compound & space group & case & theory & remark & result \\
\hline
IrRhGe₄ & Fddd & - & r2SCAN & - & density of states within about 0.4 eV of the Fermi level 0.372 states/eV per atom \\
Fr2KCdF6 & I4/m & Br substituting for F (site 1 of 2), 1 in 18 & r2SCAN & doubtful: the average over energy may be far from the value at the Fermi level itself, and can even change the other way & density of states within about 0.4 eV of the Fermi level 0.646 states/eV per atom \\
Sc2PAs & P4/mmm & Sb substituting for As, 1 in 8 & LDA & - & density of states within about 0.4 eV of the Fermi level 0.159 states/eV per atom \\
IrNi₃Si₄ & R3 & - & N12 & - & density of states within about 0.4 eV of the Fermi level 0.300 states/eV per atom \\
TiSnSSe₃ & - & Va_Se× defect (site 5 of 6) in a sheet, 36 atoms/cell & HSE06 & - & density of states within about 0.4 eV of the Fermi level 0.119 states/eV per atom \\
CsCu₄S₃ & P4/mmm & Co_Cu defect, substituted fraction x = 1/16 & PBEsol & - & density of states within about 0.4 eV of the Fermi level 0.508 states/eV per atom; spin polarisation near the Fermi level -5.65 %; net spin moment of the cell 2.703 μB; largest spin moment on one atom 1.736 μB \\
MnFe₃Ni₃ & R3m & Co_Ni defect (site 1 of 3), dopant: Co, 8.33% & PBEsol & doubtful & density of states within about 0.4 eV of the Fermi level 1.404 states/eV per atom; spin polarisation near the Fermi level -21.08 %; net spin moment of the cell 22.88 μB; largest spin moment on one atom 2.061 μB \\
PtCuAl₆ & Pmmm & Va_Cu× defect, 32 atoms/cell & LDA & - & density of states within about 0.4 eV of the Fermi level 0.390 states/eV per atom \\
HfCoSn & P6̄2c & Hf_Co× defect (10-fold site), 36 atoms/cell & PBEsol & - & density of states within about 0.4 eV of the Fermi level 0.530 states/eV per atom \\
Sn4P5N3 & R3 & - & r2SCAN & - & density of states within about 0.4 eV of the Fermi level 0.184 states/eV per atom \\
CsCl-type ruthenium monosilicide & Pm3̄m & - & LAK & - & density of states within about 0.4 eV of the Fermi level 0.127 states/eV per atom \\
Ba₄ZrTa₃O₁₂ & R3̄m & - & BEEF-vdW & - & density of states within about 0.4 eV of the Fermi level 0.178 states/eV per atom \\